B2GP-PLYP-D3(BJ)//ωB97X-D3(BJ) gives the gas-phase dissociative ionization e⁻ + MgCp2(OH2) → MgCp(OH2)⁺ + Cp + 2 e⁻ (remark: not checked against measurements) a thermochemical threshold Eth(0 K) of 8.37 eV. transition-state theory with Eckart tunneling on r²SCAN-D4//ωB97X-D3(BJ) predicts that the gas-phase protolysis Pt(MeCp)(CH3)3 + (CH3)2NNH2 → Pt(CH3N(CH3)NH)(MeCp)(CH3)2 + CH4 (remark: the same calculation in ωB97M-V missed its lab check on rates) has a common logarithm of the high-pressure limiting rate coefficient in cm³ molecule⁻¹ s⁻¹ at 100 °C of -39.4, a common logarithm of the high-pressure limiting rate coefficient in cm³ molecule⁻¹ s⁻¹ at 200 °C of -34.7, a common logarithm of the high-pressure limiting rate coefficient in cm³ molecule⁻¹ s⁻¹ at 300 °C of -31.5 and a common logarithm of the high-pressure limiting rate coefficient in cm³ molecule⁻¹ s⁻¹ at 400 °C of -29.2.